{"compound": "AlGaN2", "space_group": "P4/mmm", "method": "vdW-DF3-opt2", "remark": "doubtful: it includes the strain energy of another functional's geometry", "AlN–GaN mixing energy (Fm-3m endmembers as reference) [meV atom⁻¹]": 34.16}